Computed values

At the DFT (r2SCAN) level, the (100) surface plane of CoLaAsN [P4/nmm, no. 129] (terminated by CoLaAsN over CoLaAsN) shows an E_surf of 1.41 J m-2.

According to DFT (r2SCAN), the (011) surface of RbHg2 [Imma] (ending in Hg over Hg and Rb) has an E_surf of 0.28 J m-2.

At the DFT (r2SCAN) level, the (131) surface of Mg6Se5S [C2/m] (ending in Mg6Se5S over Mg6Se5S) shows an E_surf of 0.41 J m-2.

At the DFT (r2SCAN) level, the (10-1) surface of LiTa3O8 [P21/c] (ending in O over 2 O and O) shows an E_surf of 1.25 J m-2.

At the r2SCAN+U level, the (010) surface plane of AlMnTeO₆ [C2/c, no. 15] (terminated by Al over 2 O and TeO₂) shows an E_surf of 1.04 J m-2.

According to DFT (r2SCAN), the (101) surface plane of andalusite (Al₂SiO₅) (terminated by O over O and AlSi) has an E_surf of 1.27 J m-2.

According to r2SCAN+rVV10, the (010) surface plane of aluminum trichloride [C2/m, no. 12] (terminated by a half-occupied layer of Cl over Al) has an E_surf of 0.32 J m-2.

At the DFT (r2SCAN) level, the (111) surface plane of RuMg₂H₆ [Fm3̄m, no. 225] (terminated by MgH₃ over Ru) shows an E_surf of 0.49 J m-2.

At the DFT (r2SCAN) level, the (100) surface plane of Pd₂MgLa₂ [P4/mbm, no. 127] (terminated by a half-occupied layer of Mg over Pd) shows an E_surf of 0.96 J m-2.

At the DFT (r2SCAN) level, the (001) surface plane of TbCsP₄O₁₂ [P2₁, no. 4] (terminated by O (out of 3 O) over P, 2 O (out of 3 O) and CsO) shows an E_surf of 0.28 J m-2.

At the DFT (r2SCAN) level, the (001) surface plane of UPS [P4/nmm, no. 129] (terminated by S over U) shows an E_surf of 0.45 J m-2.

At the DFT (r2SCAN) level, the (001) surface plane of AlCu [Pmma, no. 51] (terminated by Al over Cu) shows an E_surf of 1.05 J m-2.